Compound	Symmetry	Method	Heat of formation [eV/atom]
CaFeGe	P4/nmm, no. 129	r2SCAN	-0.41